Calculated properties

Crystal	Space group	Case	Method	Remark	Computed lowest direct bandgap [eV]	lab value
hexagonal Ga₂NBr	P6̄m2	-	HSE03	-	1.218	-
hexagonal diamond Si	-	-1.2% uniaxial deformation along [11̄00]	HSE06@PBE	-	1.685	unstrained Si (Fd-3m): smallest direct gap = 3.4 eV (300 K)
orthorhombic Pb₂Cs₂H₃Br₃	Pmm2	-	HSE06@PBE	-	1.660	-
Y2Zr2O7	Fd-3m	-2.4% biaxial strain in the (001) plane	PBE0@PBE	-	5.175	-
Rb2SBr3I3	R3m	+3% shear strain between [0001] and [1-100]	DFT (LDA)	-	0.779	-
monoclinic SnGeSi	Pm	-	HSEsol	doubtful: the step to a band edge, which was taken from another method's bands, may not hold here	0.340	-
orthorhombic strontium oxide SrO₂	Cmmm	at 4 GPa	DFT-PBEsol	-	2.896	-
trigonal ScGe₂SbSe₅	P3m1	-	HSEsol	-	0.954	-